DFT results

vdW-DF-cx gives the thallium aluminum fluoride TlAlF₆ [#148] a calculated smallest direct gap of 2.925 eV.
LDA gives YCoGe [P63/mmc] a volume of 17 Å³ per atom.